- tetragonal Heusler FeRh2Sn, (100) slab, slab thickness = 8.2 Å: HSE03 work function 4.4 eV
- MnRuCoSn [F-43m], (110) surface, 4.3 Å film: N12 (remark: doubtful: it includes the strain energy of another functional's geometry) E_surf 1.9 J/m^2